First-principles data

The reaction SiCl3* → SiCl2* + Cl* (further dissociation; following Si2Cl6 → SiCl3* + SiCl3*; the grafted Si is bonded to no atom of the surface; SiCl3 = trichlorosilyl) on bare TiN(100) surface (in-plane supercell area 1.16 nm²) was studied in r2SCAN+rVV10 (remark: its electronic state is in doubt), where its Si-Cl distance at the transition state (a bond that the reaction breaks) equals 3.07 Å and its lower bound on the transition state's imaginary frequency equals 76 cm-1.